DFT results

V12IrSi3 in Pmmm by DFT (r2SCAN) -> E$_{f}$ -0.52 eV/atom
O$_{8}$P$_{2}$RaU in No. 15 by r2SCAN+U -> m*$_{DOS}$ (electrons) 20 m_0, effective DOS N$_{c}$ (T = 300 K) 2.3e+21 cm⁻³, ΔE to next CB (same spin) 0.00 eV, opposite-spin CB edge relative to the overall CB minimum 1.03 eV, effective mass of a hole (m*$_{h}$) 21 m_0, hole density-of-states effective mass 9.0 m_0
FePt$_{4}$ in No. 166 by DFT (r2SCAN) -> real part of the dielectric function at 633 nm -18, absorptive part ε$_{2}$ of the complex permittivity for 633 nm light 23
β-K2CO3 in C2/c by DFT (r2SCAN) -> K 3p PDOS per atom integrated over occupied states 6.0, centroid of the occupied K 3p PDOS (E$_{VBM}$ = 0) -12.29 eV, C 2p PDOS per atom integrated over occupied states 1.4, centroid of the occupied C 2p PDOS (E$_{VBM}$ = 0) -5.72 eV, O 2p PDOS per atom integrated over occupied states 4.9, centroid of the occupied O 2p PDOS (E$_{VBM}$ = 0) -2.82 eV
PdAu2In6 in Immm by DFT (r2SCAN) -> calculated E$_{g}$ 0.00 eV
CrNp2Cl8 in C2/m by r2SCAN+U+rVV10 shifted to the HSE06 gap -> long-wavelength index of refraction 1.90, optical dielectric constant 3.59, real refractive index (589 nm) 1.94, static electronic birefringence 0.142, optical anisotropy Δn (589 nm) 0.175, Abbe coefficient 25
La$_{2}$NiO$_{6}$Pt in No. 12 by r2SCAN+U -> E$_{f}$ -2.45 eV/atom
CoAuF6 in P-1 by r2SCAN+U+rVV10 -> Pugh ratio (K/G) 2.20, speed of sound (longitudinal) 3.05 km s⁻¹, shear wave velocity 1.62 km s⁻¹, mean acoustic wave velocity 1.81 km s⁻¹, Debye characteristic temperature 229 K, glass limit of κ$_{lat}$ 0.63 W/m-K
BaAu9Zn3 in C2/m by DFT (r2SCAN) -> E$_{f}$ -0.32 eV/atom
AgCuS$_{2}$Tl$_{2}$ in No. 72 by r2SCAN+rVV10 -> E$_{f}$ -0.29 eV/atom
Sr3PdAs2 in Pnma by r2SCAN+rVV10 -> m*$_{DOS}$ (electrons) 0.57 m_0, effective DOS N$_{c}$ (T = 300 K) 1.1e+19 cm⁻³, energy separation to the next conduction band 0.00 eV, effective mass of a hole (m*$_{h}$) 0.48 m_0, hole density-of-states effective mass 1.8 m_0, effective valence band density of states (300 K) 5.9e+19 cm⁻³
MoNa$_{2}$O$_{6}$U in No. 14 by r2SCAN+U -> net magnetization 0.20 μB/atom